* a-InGaZnO4 at a low density of 5.53 g/cm³, O atom (bonded to 3 In and 1 Zn; 3.16 Å from the defect) at an O vacancy holding two H (charge 0; as two H on metals; the missing O was bonded to 3 In and 1 Ga; nearest metals Ga at 1.9 Å, In at 2.3 Å, In at 2.4 Å, In at 2.8 Å and In at 3.6 Å): HSE06 on r²SCAN geometries (remark: such values missed their lab check; a learned potential made the glass; includes a lasting rearrangement of the glass) ¹⁷O QCC (C_Q) -1.85 MHz